DFT results

According to r2SCAN, the Sb(Ge)–Ga(Ge) pair in diamond-cubic germanium (at the measured lattice, charge 0, atom: Ge with 1 Ga at 2.41 Å and 3 Ge at 2.44 Å, 2.4 Å from the defect) has a net Bader charge on Ge in the ground state of -0.09 e and a change in Ge Bader charge relative to the perfect crystal of -0.09 e.